Computed values

With r2SCAN, we obtain for a Zn atom (bonded to 4 O; 2.60 Å from the defect) at interstitial H (charge +1; as a hydroxyl; nearest metals Zn at 2.5 Å, Zn at 2.6 Å, Zn at 2.6 Å, In at 2.7 Å and In at 3.2 Å) in amorphous InGaZnO4 of low density (5.24 g/cm³) (remark: not checked against measurements; a learned potential made the glass; includes a lasting rearrangement of the glass; without the cell's charged background, about 0.2 eV higher per unit of positive charge; with the core hole its sign may differ) a Zn 1s binding energy shift without final-state effects, relative to the Zn average in the defect-free film of -0.12 eV and an initial-state chemical shift of the Zn 1s XPS binding energy from the same atom's defect-free value of 0.23 eV.